Q: What does r2SCAN+U give for AgCu2SiF8 (P-1)?
A: The magnetic moment is 0.08 μB/atom.

Task: estimate the r²SCAN result for K2BiSi3O9 (R3).
Answer: electrons per atom (filled shells, Si 3p) 0.9, band centre from the valence band top (filled shells, Si 3p) -5.30 eV, electrons per atom (filled shells, O 2p) 5.1 and band centre from the valence band top (filled shells, O 2p) -3.56 eV